[HSEsol] (100)-oriented In5Ti2Zr surface [I4/mmm], thickness t = 6.4 Å (remark: doubtful: it includes the strain energy of another functional's geometry): surface energy per unit area = 1.50 J m-2
[GGA-PBEsol] (101)-oriented Cu8CaAs4 surface [I4/m], thickness t = 7.1 Å: surface energy per unit area = 0.93 J m-2
[SevenNet-l3i5 (machine-learned potential)] (101)-oriented epsilon-dititanium nitride surface [P4_2/mnm], thickness t = 7.7 Å: surface energy per unit area = 1.75 J m-2
[LDA] Nb2MoGe6 [C222], (001) surface, 13.4 Å film (remark: doubtful: it includes the strain energy of another functional's geometry): surface energy per unit area = 1.95 J m-2
[PBEsol+SOC] (010)-oriented WUC2 surface [Pnma], thickness t = 8.0 Å (remark: doubtful: it includes the strain energy of another functional's geometry): surface energy per unit area = 3.31 J m-2
[r²SCAN] HgGeSb2 [I-42d], (110) surface, 11.2 Å film: surface energy per unit area = 0.41 J m-2
[optPBE-vdW] Ba2AlSiP [P21/m], (010) surface, 4.3 Å film (remark: doubtful: it includes the strain energy of another functional's geometry): surface energy per unit area = 0.53 J m-2
[HISS] (11-20)-oriented NiMg2Si surface [P6_3/mmc], thickness t = 4.1 Å (remark: doubtful: it includes the strain energy of another functional's geometry): surface energy per unit area = 1.13 J m-2